Simulation summary

Crystal, Symmetry, Theory, "abs. cross section per particle volume (small sphere in water, 400–700 nm) [μm²/μm³]", "abs. cross section per particle volume (small sphere in water, 700–1350 nm) [μm²/μm³]"
CuRuO3, "Im-3, no. 204", r2SCAN+U, 14, 12
La2Pt5Zn5, Pmmm, r2SCAN, 23, 5.2
Ca2LaZn3, Cmmm, r2SCAN, 28, 6.2
SrPt2B, "P6222, no. 180", r2SCAN, 19, 5.8
Ba2MgAg3Al4, "P-4m2, no. 115", r2SCAN, 27, 5.2
Mg3InAl, "Pnma, no. 62", r2SCAN, 5.6, 1.7
Ba2SrBi2, P4/mbm, r2SCAN+rVV10, 10, 3.4
Hf2PtN, "Cmcm, no. 63", r2SCAN, 16, 5.9
Nb10Mo, "C2/m, no. 12", r2SCAN, 12, 4.4
V3CAs, "Cmcm, no. 63", r2SCAN, 16, 4.4
TiVSb, "I4/mmm, no. 139", r2SCAN, 16, 5.3
Rh2IrZn5, "I4/mmm, no. 139", r2SCAN, 19, 5.2
ZrPd15Bi4, "P4/mmm, no. 123", r2SCAN, 13, 4.0
Rh2WIn, "P4/mmm, no. 123", r2SCAN, 12, 3.8
TiRh5Ga2, "I4/mmm, no. 139", r2SCAN, 8.3, 3.1
SrY6Te8, Fm-3m, r2SCAN+rVV10, 7.9, 23
Ba3Pd2Ge4, "C2/m, no. 12", r2SCAN, 19, 7.1
CaNiPdP2, "I-4m2, no. 119", r2SCAN, 17, 10
BaIrPd2In4, R-3m, r2SCAN, 24, 5.6
PrZnSn, "P63/mmc, no. 194", r2SCAN, 13, 3.4
ordered Ba0.5Sr0.5Sn3, "P-6m2, no. 187", r2SCAN, 11, 3.6
Ag2Au8Ga, "C2/m, no. 12", r2SCAN, 28, 1.7
HfTaAs, "Pnma, no. 62", r2SCAN, 13, 4.9
Ca2GaGeAs, "P21/m, no. 11", r2SCAN+rVV10, 12, 2.7